AlB5N6 (space group Amm2, #38), pressure: 2 GPa by rev-vdW-DF2 => maximum first-shell Al–neighbour separation r_max 1.722 Å, ΔV/V -5.136 %
BiInSb2Te6, two-dimensional crystal by DFT (LDA) => ΔE_f -0.12 eV per atom
RuB4 (space group Pnnm, #58), -2.4% [100] uniaxial strain by PET-OMAD-S (machine-learned potential) => volume per atom 8.0 Å^3/atom
ordered In0.5Ga0.5P (space group P3m1, #156), +0.8% (0001) biaxial strain by GFN1-xTB (tight binding) => wavenumber of the lowest-lying optical phonon at the Brillouin zone centre (negative if imaginary) 55.09 cm⁻¹
Sr2MgWO6 (space group Fm-3m, #225), pressure: 2 GPa by DFT-r2SCAN => unit cell dimension a 7.887 Å, ρ 6.491 g/cm3, average nearest-neighbor distance 2.102 Å, Mg-site bond length averaged over the 6 nearest neighbours 2.027 Å
Y3ScIn4Ga4N12 (space group P3m1) by DFT-PBEsol => ΔE_f -0.56 eV per atom
ordered In0.4Al0.6As (space group C2, #5), -1.5% (001) biaxial strain by DFT-PBEsol => calculated band gap E_g 0.99 eV
Na2H3CO4F (space group P2_1/m, #11) by PBE+D3(BJ) => electron band mass 0.59 m_e
GaAlPSb (space group P3m1, #156), under +2.25% shear between [1-100] and [0001] by MACE-MPA-0 (machine-learned potential) => strain energy per atom 1.195 meV/atom, τ 0.665 GPa
rutile GeO2 (space group P42/mnm), +0.5% biaxial strain in the (001) plane by AM05 => calculated minimum direct energy gap 0.872 eV; vs expt.: unstrained GeO2 (rutile, P42/mnm): band gap 4.6 eV
ordered W0.25Mo0.75N (space group C2/m, #12), under +6.75% shear between [100] and [010] by DFT-r2SCAN => average DOS within approximately ±0.2 eV of the Fermi level 0.431 states/eV per atom, strain energy per atom 38.41 meV/atom, τ 17.91 GPa
Al5Co2MnPtAu (space group Pm, #6) by DFT-PBEsol => average DOS within approximately ±0.2 eV of the Fermi level 0.455 states/eV per atom, spin polarisation in the vicinity of the Fermi level -24.91 %, maximum spin magnetic moment on a single atom 1.596 μB
Sc2InGaO6 (space group Cm, #8), +2.4% (001) biaxial strain by DFT-PBEsol => volume per atom 12.1 Å^3/atom
Ta3Ga (space group Pm-3n, #223) by BLYP => wavenumber of the lowest-lying optical phonon at the Brillouin zone centre (negative if imaginary) -48.20 cm⁻¹
A-type Pr2O3 (space group P-3m1, #164), +2% equibiaxial strain in (10-10), other strain components zero by DFT-PBE => average DOS within approximately ±0.2 eV of the Fermi level 1.984 states/eV per atom, spin polarisation in the vicinity of the Fermi level 100 %, maximum spin magnetic moment on a single atom 1.883 μB, strain energy per atom 8.749 meV/atom, mean in-plane stress σ_∥ (positive = tensile) 4.564 GPa
Cd2PbSnS4 (space group Cmmm) by DFT (LDA) => volume per atom 21.6 Å^3/atom
ZrTaVSi6 (space group P2, #3), +0.75% [010] uniaxial strain by DFT-PBE => average DOS within approximately ±0.2 eV of the Fermi level 0.285 states/eV per atom, strain energy per atom 0.959 meV/atom, longitudinal stress in uniaxial tension (+) or compression (−) 2.886 GPa
cubic perovskite CaHfO3 (space group Pm-3m, #221) by DFT-PBE => ρ 6.417 g/cm3
ZrRuN2 (space group P-3m1, #164) by DFT-PBE => average DOS within approximately ±0.2 eV of the Fermi level 0.699 states/eV per atom, mean Fermi velocity ⟨v_F⟩ 2.199 10⁵ m/s
Si3Ge2Sn (space group P3m1, #156), +2.4% (0001) biaxial strain by DFT (LDA) => wavenumber of the lowest-lying optical phonon at the Brillouin zone centre (negative if imaginary) 56.79 cm⁻¹
WNiCuAl (space group P4mm, #99) by DFT-PBE => wavenumber of the lowest-lying optical phonon at the Brillouin zone centre (negative if imaginary) 131.6 cm⁻¹
ScTaO4 (space group I-4m2, #119), +3% [100] uniaxial strain by GLLB-SC => harmonic mean of the directional hole effective masses 2.251 m_e
NbF5 (space group I4/m) by HSE06@PBE => calculated minimum direct energy gap 7.009 eV
ordered Ga0.5Al0.5P (space group P-4m2, #115) by GFN1-xTB (tight binding) => volume per atom 21.9 Å^3/atom